crystal, symmetry, system, method, remark, result
ZnY₂Ca, P4mm, -, r²SCAN, -, "resistivity × MFP, worst axis 131 ×10⁻¹⁶ Ω m²"
Zn₆Ag₂Mg, Immm, -, r²SCAN, -, imaginary part of the interband dielectric function at 0.5 eV 87; imaginary part of the interband dielectric function at 0.75 eV 59; imaginary part of the interband dielectric function at 1 eV 35; imaginary part of the interband dielectric function at 1.25 eV 20; imaginary part of the interband dielectric function at 1.5 eV 19; imaginary part of the interband dielectric function at 2 eV 19
Mg3Pt2Ag, Cmmm, -, r²SCAN, -, mean atomic volume 16.3 A^3/atom
MnK₃S₃, P2₁/c, -, r²SCAN, -, AFM–PM transition temperature T_N 26 K; magnetic transition temperature (MFA) 485 K; paramagnetic Curie–Weiss temperature -464 K; bandwidth of spin-wave excitations 23 meV; highest magnon speed 14 km s⁻¹; lowest spin-wave speed c_min 5.4 km s⁻¹
Mn4Co5Zn, P4/mmm, -, r²SCAN, "metallic, and in good metals electrons carry most of the heat", Pugh's ductility index (B/G) 1.79; longitudinal elastic wave velocity (v_l) 6.26 km s⁻¹; S-wave velocity V_S 3.54 km s⁻¹; average elastic wave velocity v_m 3.94 km s⁻¹; Debye temp. 519 K; minimum phonon thermal conductivity 1.5 W/(m K)
GaPd₂Sc, Fm3̄m, -, r²SCAN, -, shear modulus μ 35.3 GPa; Young's modulus E 97.7 GPa; transverse contraction ratio 0.39; theoretical density 8.55 g/cm^3; bulk modulus under hydrostatic loading 142 GPa; universal anisotropy index A^U 1.5
NpAgCsCl₆, Imma, 237Np Mössbauer spectrum, r²SCAN, -, isomer shift (IS) at the Np site relative to NpAl₂ -3 mm/s
Zn₄MgLa, P6/mmm, -, r²SCAN, -, optical reflectivity R at 450 nm 60 %; optical reflectivity R at 550 nm 55 %; optical reflectivity R at 633 nm 54 %; optical reflectivity R at 650 nm 53 %